C2H6CdCl2N10 [P21/c] was studied in r2SCAN+rVV10, where its electrons per atom (filled shells, Cd 4d) equals 10, its band centre from the valence band top (filled shells, Cd 4d) equals -6.43 eV, its electrons per atom (filled shells, C 2p) equals 2.0, its band centre from the valence band top (filled shells, C 2p) equals -6.66 eV, its electrons per atom (filled shells, N 2p) equals 3.5 and its band centre from the valence band top (filled shells, N 2p) equals -5.08 eV. Within r2SCAN+rVV10, Ag1 P2 Sc1 Se6 [P-31c] is found to have a distance to the next valence band of 0.00 eV.